crystal  system  theory  remark  result
uncovered (0001) face of ruthenium  Si atom (bonded to 3 Ru of the surface) of the adsorbed product of the step SiH2Cl* → SiH2* + Cl* (earlier: SiH2Cl2 dissociates at its bond to Cl), coverage 0.99 per nm²  PBEsol ΔSCF on r2SCAN+rVV10 geometries  not checked against measurements; two H had left the Si atom beforehand, which the equation doesn't show; the product may have lower forms  vacuum-referenced Si 2p3/2 binding-energy shift (work function of the adsorbate-free surface added) vs. gas-phase SiH<sub>2</sub>Cl<sub>2</sub> (Si bonded to 2 H and 2 Cl) -4.91 eV
amorphous Al2O3 with 7.2 F per nm²  Si atom (bonded to 2 H and 2 Cl) of intact adsorbed SiH2Cl2, coverage 0.90 per nm²  HSE06 ΔSCF on r2SCAN+rVV10 geometries  not checked against measurements; one small patch, and a learned potential made the glass; the surface is metastable, as it has a lower form  E<sub>B</sub>(Si 2p3/2) − E<sub>B</sub>(Si 2p3/2, Si bonded to 2 H and 2 Cl in SiH<sub>2</sub>Cl<sub>2</sub> gas) 0.10 eV
bare RuAl(110)  Si atom (in ISi; bonded to I, and to 2 Ru of the surface) of reacted SiI4 (split into ISi (on Ru) and 3 × I (on Ru)), coverage 1.00 per nm²  PBEsol ΔSCF on r2SCAN+rVV10 geometries  not checked against measurements; other products may be lower  Si 2p3/2 chemical shift from silicon bonded to 4 I in the free SiI<sub>4</sub> molecule, vacuum-referenced by adding the adsorbate-free surface's work function -4.17 eV
α-cristobalite SiO2(101) with 4.9 single silanols per nm²  Si atom (in Cl4HOSi2; bonded to 3 Cl and Si) of the adsorbed product of the step O-Si(SiCl3)Cl2* + H2O → O-Si(SiCl3)Cl(OH)* + HCl (earlier: Si2Cl6 binds at O-H and loses Cl as HCl; SiCl3 = trichlorosilyl), coverage 0.61 per nm²  PBEsol ΔSCF on r2SCAN+rVV10 geometries  not checked against measurements; the product may have lower forms  Si 2p3/2 core-level shift (CLS) from the line of Si with bonds to 3 Cl and to Si in gas-phase Si<sub>2</sub>Cl<sub>6</sub> -0.45 eV
Ir(111), with a quarter layer of O in fcc hollows (2×2)  Si atom (in ClHSi; bonded to H and Cl, and to O and Ir of the surface) of reacted SiH2Cl2 (split into ClHSi (on Ir and O), OH (with O from the slab, with no bond to the surface) and Cl (on Ir)), coverage 0.98 per nm²  PBEsol ΔSCF on r2SCAN+rVV10 geometries  not checked against measurements; other products may be lower  vacuum-referenced Si 2p3/2 binding-energy shift (work function of the adsorbate-free surface added) vs. gas-phase SiH<sub>2</sub>Cl<sub>2</sub> (Si bonded to 2 H and 2 Cl) -2.60 eV
clean Si(100)-p(2×2) surface with asymmetric dimers  Si atom (bonded to 4 I) of intact adsorbed SiI4, coverage 0.85 per nm²  HSE06 ΔSCF on r2SCAN+rVV10 geometries  not checked against measurements; at best metastable, as a reacted form is lower; less sure, as electrons probably drifted into a level that the hole pulls down  Si 2p3/2 CLS relative to Si coordinated to 4 I in an isolated SiI<sub>4</sub> molecule -1.73 eV
hydroxylated (-111) surface of monoclinic ZrO<sub>2</sub> with 4.5 bridging OH groups per nm²  Si atom (bonded to N and 3 C; one of 2 alike) of intact adsorbed SiMe3(NHSiMe3), coverage 0.75 per nm²  r2SCAN ΔSCF on r2SCAN+rVV10 geometries  not checked against measurements; a bond of the surface opens  core-level Si 2p3/2 binding-energy shift (relative to Si bonded to N and 3 C in gaseous SiMe3(NHSiMe3)) -0.29 eV; initial-state part of the Si 2p3/2 shift (relative to Si bonded to N and 3 C in gaseous SiMe3(NHSiMe3)) 0.80 eV; final-state (screening) part of the Si 2p3/2 shift (relative to Si bonded to N and 3 C in gaseous SiMe3(NHSiMe3)) -1.09 eV
hydroxylated m-HfO<sub>2</sub>(-111) with terminal and bridging OH coverages of 2.3 and 2.3 nm⁻²  Si atom (bonded to 3 H, and to O of the surface) of intact adsorbed SiH4, coverage 0.76 per nm²  HSE06 ΔSCF on r2SCAN+rVV10 geometries  not checked against measurements  Si 2p3/2 CLS relative to Si coordinated to 4 H in an isolated SiH<sub>4</sub> molecule -1.04 eV
bare Cu(111)  Si atom (bonded to 3 H and C, and to 2 Cu of the surface) of intact adsorbed SiH3Me, coverage 1.14 per nm²  RPBE ΔSCF on r2SCAN+rVV10 geometries  not checked against measurements  core-level Si 2p3/2 binding-energy shift (relative to Si bonded to 3 H and C in gaseous SiH3Me, after adding the adsorbate-free surface's work function) -1.83 eV